Calculated properties

[r²SCAN] P atom dissolved interstitially in amorphous Ta2N, starting positions at the largest voids, after relaxation, mean over sites (remark: a learned potential made the glass): Bader partial charge of phosphorus at the transition state of the lowest-activation-energy hop = -1.42 e, Bader volume of P at the saddle point of the lowest-barrier hop = 18.5 Å3, on-site magnetic moment of phosphorus at the saddle point of the lowest-activation-energy hop = 0.0 μ_B, shortest interatomic distance to P at the saddle point of the minimum-barrier jump = 2.35 Å
[HSE] N on O's site in amorphous InGaZnO4 of low density (5.53 g/cm³), at an O site originally bonded to In at 2.13 Å, In at 2.16 Å, In at 2.22 Å, In at 2.34 Å (remark: a learned potential made the glass; not checked against measurements, and a related check on crystals missed; the RPA puts such levels lower in energy; one site in one model): (+/-) defect level below the bottom of the conduction band = 0.94 eV